Calculated properties

With rev-vdW-DF2, we obtain for Al(CH3)2Cl adsorbed on Al-terminated RuAl(100) precovered with 22.3 Ru per nm² (1.07 nm² cell) (remark: the surface itself rearranges; the layer rearranges into a lower form than its reference; it may split as it lands; the layer has a lower arrangement that the search missed; the layer is metastable) a shortest bond from adsorbate Al to surface Ru of 2.46 Å, a shortest bond from adsorbate C to surface Ru of 2.20 Å, a shortest bond from adsorbate Cl to surface Ru of 2.47 Å, a longest Al-C bond length within the adsorbate of 2.24 Å and a Al-Cl bond length within the adsorbate of 2.49 Å.